VSnS4 (P-3m1, #164); PBE+D3(BJ); net spin moment: 0.17 Bohr magnetons per atom